First-principles data

Formula; System; Method; Remark; out-of-plane IR intensity per cell [km/mol]
β-Si3N4(0001) functionalized with NH2 at 6.0/nm² and NH at 6.0/nm²; band of the free N-H stretch of weakly hydrogen-bonded NH2 bonded to Si (one mode per cell) at the reacting site after the step N-HfCl3* + NH3 → N-HfCl2(NH2)* + HCl (earlier: HfCl4 binds at N-H and loses Cl as HCl), 1.5 nm² cell; DFT (PBEsol); "not checked against measurements; the product may have lower forms"; 1.8
α-cristobalite SiO2(101) with 4.9 NH2 per nm²; "band of the antisymmetric Si-C stretch of CH3 bonded to Si (mixed with the rock of CH3 bonded to Si; symmetric Si-N stretch of NH bonded to two Si; the higher in wavenumber of 2 such; one mode per cell) at the reacting site after the step N-H* + SiMe3(NMe2) → N-SiMe3* + HNMe2, 1.6 nm² cell"; rev-vdW-DF2; "not checked against measurements; one of several forms of this termination; the product may have lower forms"; 0.0
hydroxylated α-Al2O3(0001), with 15.3 bridging OH per nm²; "band of the O-C stretch of CH3 bonded to O (mixed with the bend of OH bonded to two Al and Hf; one mode per cell) at the reacting site after the step O-H* + Hf(MeCp)2Me(OMe) → O-Hf(MeCp)2(OMe)* + CH4, 1.4 nm² cell"; r2SCAN+rVV10; "not checked against measurements; the product may have lower forms"; 40
otherwise H-covered Si(001)-2×1; band of the bend of GeH bonded to three Si (2 modes per cell) at the reacting site before the step I* + H* → HI(g) (at facing atoms of two dimer rows (Si-I and Ge-H)), 2.4 nm² cell; rev-vdW-DF2; not checked against measurements; 0.3
hydroxylated m-HfO2(-111) surface (OH coverage: 2.3 nm⁻² terminal, 2.3 nm⁻² bridging); "band of the bend of OH bonded to two Hf (mixed with the Hf-O stretch of OH bonded to two Hf; the 4th highest in wavenumber of 5 such; one mode per cell) at the reacting site before the step O-H* + O-HfCl3* → (O)2HfCl2* + HCl (earlier: HfCl4 binds at O-H and loses Cl as HCl), 1.3 nm² cell"; r2SCAN+rVV10; "not checked against measurements; less sure, as it couples to atoms that were held"; 0.2